Crystal; Space group; Case; Method; Remark; Result
amorphous In-Ga oxide (In:Ga = 1:5); -; "O atom (neighbours Ga at 1.95 Å (which has 5 O), Ga at 2.01 Å (6 O), In at 2.07 Å (5 O), Ga at 2.26 Å (4 O); 2.57 Å from the defect) at interstitial H (charge -1; as H on metal; nearest metals Ga at 1.6 Å, In at 2.1 Å, Ga at 3.0 Å, Ga at 3.0 Å and Ga at 3.3 Å)"; r²SCAN; "not checked against measurements; a learned potential made the glass; usually not the lowest form at this charge; without the cell's charged background, about 0.2 eV higher per unit of positive charge; with the core hole its sign may differ"; "initial-state O 1s binding energy relative to the average for oxygen in the defect-free film -0.66 eV; defect-induced initial-state shift in the O 1s binding energy of the same atom -0.73 eV"
hafnon (hafnium silicate); -; complex of a La substitutional on Hf and interstitial H (La_Hf–H_i), ground-state configuration in each charge state; HSEsol; "the supercell may bias an open shell's anisotropy; not checked against measurements"; "lowest principal value of the defect elastic dipole, q = +2, Fermi energy at the valence-band maximum (expansion positive) 24.1 eV; median eigenvalue of Pij for q = +2 and EF = Ev (positive = lattice expansion) 28.3 eV; maximum principal elastic dipole, charge +2, EF − E_VBM = 0 (positive for expansion) 39.1 eV"
rhodium silicide (RhSi); Pnma, orthorhombic; Br_i diffusion, in its equilibrium configuration Br kicks out a host Si atom and occupies its site; r²SCAN; "not checked against measurements; the lowest interstitial has a host atom off its site, which may take a high barrier to reach; the small cell strains the interstitial, raising its energy; the small cell strains the saddle, raising its energy; a lower path may have been missed"; "migration barrier for 3D diffusion without ZPE correction 2.38 eV; activation barrier for 3D migration including zero-point vibrational energy 2.38 eV"
SiHI2 adsorbed on Si-terminated NbSi2(10-12) precovered with 16.3 F per nm²; -; 1.53 nm² cell; rev-vdW-DF2; "the surface itself rearranges; the layer rearranges into a lower form than its reference; the layer has a lower arrangement that the search missed; may include a further rebuilding of the surface"; "sum of net atomic Bader charges over the adsorbate 0.25 e; work function change upon adsorption, ΔΦ -0.30 eV; highest unscaled harmonic adsorbate frequency ω_max 2211 cm-1"
Si diffusion along the coincidence interface of Rh(111) with bcc Ta(110); -; domain matching at 6:5 surface unit cells, 19.5° twist, Ta carrying strains of -0.4% and -2.4%; RPBE; "the same calculation in r2SCAN missed its lab check; an idealized interface; metastable, as the host can rebuild around the defect"; segregation energy referenced to the solute's lowest-energy site in bulk Rh (negative values favor segregation) -0.09 eV
2H-tungsten diselenide; -; complex of an O substitutional on Se and an O substitutional on Se (OSe–OSe), 2H polytype, at the measured lattice, charge 0, D3h symmetry, local vibrational mode: the highest of 4, shared by the defect's O and O; r²SCAN; -; "modal KE fraction on the other defect O 0.50; fraction of the mode's kinetic energy on one of the two O atoms of the defect 0.49; tilt of the oscillation direction away from the c-axis for the other O atom of the defect complex 0 °"
Pca2₁ Hf0.5Zr0.5O2 with Ba on 3.12% and Ta on 6.25% of the cation sites; -; cell and ions relaxed to zero stress, single Zr15Hf14Ta2BaO64 SQS cell; HSE06; not checked against measurements; "arithmetic mean of the Voigt and Reuss bulk moduli 197 GPa; shear modulus (Voigt–Reuss–Hill average) 105 GPa"
clean Cu(111); -; Zr atom (bonded to 3 N and 5 C) of intact adsorbed ZrCp(NMe2)3, areal coverage of 0.67 per square nanometer; r²SCAN ΔSCF on r²SCAN+rVV10 geometries; "its lab check passed, but had no case like this; its calibration, in a metal, may not carry over; less sure for a transition metal in a compound"; Zr 3d5/2 core-level binding energy relative to EF (calibrated against one experimental peak) 180.87 eV
O vacancy near the a-Al2O3/ZnO(11-20) interface; -; 5.3 Å inside amorphous Al2O3 from interface 2, site coordinated by 3 Al, Fermi level at the valence band maximum of ZnO, relative to O2 molecules; HISS; "one site in one model; not checked against measurements"; "defect formation energy in charge state +1 3.60 eV; defect formation energy in charge state 0 6.70 eV"
rutile GeO2; P42/mnm; Ni on Ge's site, charge -2, spin 1, about D2h symmetry, nucleus: O with 2 Ge at 1.81 Å and 1 Ni at 1.99 Å, 1.99 Å from the atom with the most spin, mean of 4 alike; DD-PBE0 on HSE06 geometries; -; "a_iso(¹⁷O) -27.1 MHz; anisotropic part b of the ¹⁷O hyperfine interaction (A∥ = a_iso + 2b) -4.48 MHz; spin-up minus spin-down electron count in the atom's Voronoi cell 0.040 electrons"
Al–As bond oxidation in AlCl2(H2O)-AsH2 (AlAs cluster model) by aqueous Br2; -; explicit solvation by 3 extra waters, 1 molar etchant, oxidation in more than one elementary step; PBE0-D3(BJ)/SMD//B3LYP-D4; "this method missed its lab check; the change with temperature is unreliable; rough, as its top isn't a saddle; the metal has fewer neighbors than in many solids, so may react far more easily than its film; the metal may hold too few waters; ωB97M-V's barriers on metals are below measured ones"; log10 of the per-bond transition state theory rate in s⁻¹ at 80 °C in 1 M etchant 12.2
bare anatase TiO2(101); -; "surface Ti atom (bonded to 5 O, and to O of the adsorbate; 0.7 Å below the adsorbate-free surface's top heavy atom) beside intact adsorbed H2O2, coverage 0.86 per nm²"; r²SCAN+rVV10; -; "length of the shortest titanium–oxygen bond 1.82 Å; maximum Ti–O bond length 2.08 Å; r(Ti_surf–O_ads) 2.25 Å"